Calculated properties

Compound	Space group	System	Functional	Remark	Result	experiment
Ba3Hf2ZrO9	Cmmm	-	GGA-PBEsol	-	shear modulus (VRH average) 103.3 GPa; VRH-averaged elastic modulus E 256.9 GPa; VRH Poisson's ratio 0.244; polycrystalline longitudinal sound velocity 6.296 km/s; isotropic aggregate V_S 3.664 km/s	-
SrMgIrGa	R3m	same cell size and shape as SrMgNiGa	r²SCAN	doubtful	average Fermi velocity 4.752 10⁵ m/s	-
Cs2Al2As2S	C2/m	at a pressure of 4 GPa	r²SCAN	-	calculated band gap 1.9 eV	-
corundum vanadium sesquioxide	-	-2% (11-20) biaxial strain	r²SCAN	doubtful	strain energy per atom 4.648 meV per atom; average in-plane stress (tensile positive) -4.786 GPa	-
InSbSSe2	P3m1	-	r2SCAN+D3(BJ)	-	lowest optical-branch frequency at the BZ center (negative for an imaginary mode) 41.34 cm-1	-
vacancy-ordered double perovskite Cs2ZrBr6	Fm-3m	-	HSE	-	V/N 38 Å³/atom	-
Pd2CuIn	P4/mmm	-	OFR2	-	density of states within about 0.2 eV of the Fermi energy 0.235 states/eV per atom; average Fermi velocity 6.502 10⁵ m/s	-
NaScGeO4	I-4	-	SCAN+rVV10	-	V/N 16 Å³/atom	-
rock-salt PbSe	Fm-3m	+2.4% biaxial strain in the (110) plane	r²SCAN	without LO-TO splitting	highest Γ-point phonon frequency 34 cm-1	unstrained PbSe (Fm-3m): zone-centre TO phonon = 44 cm⁻¹ (300 K)
Cu2CdSiTe3Se	Cm	-	GGA-PBEsol	-	Θ_D (elastic) 226.1 K	-
SnPbSi2O8	P2/m	-	PBE0	-	calculated band gap 3.3 eV	-
Cd4Hg2S4TeSe	P1	+3% biaxial strain in the (001) plane	Stillinger-Weber (force field)	without LO-TO splitting	highest Γ-point phonon frequency 347 cm-1	-
CdSc2O4	P-42m	same cell size and shape as CdGa2O4	TASK	-	calculated minimum vertical band gap 4.852 eV	-
K2Au2SeS3	Amm2	-	TASK	-	CBM effective mass 0.77 m0	-
MgTiCuIn	P4mm	-	PET-OMat-S (machine-learned potential)	-	C44 48.00 GPa; VRH Poisson's ratio 0.277; polycrystalline longitudinal sound velocity 4.700 km/s; isotropic aggregate V_S 2.611 km/s; Θ_D (elastic) 331.1 K	-
CaTlInCl4	Cm	-	PET-OMAD-S (machine-learned potential)	-	V/N 29 Å³/atom	-